Computed values

crystal & symmetry & system & method & superconducting temperature with 0.05 holes per atom in r2SCAN [K] & superconducting temperature by anisotropic theory with 0.05 holes per atom in r2SCAN [K] & electron-phonon coupling λ with 0.05 holes per atom in r2SCAN & logarithmic mean energy of the phonons that couple with 0.05 holes per atom in r2SCAN [meV] \\
\hline
wurtzite BP & P63mc & carriers: holes, per-atom: 0.05 & r²SCAN & 0.0 & 0.0 & 0.24 & 61.9 \\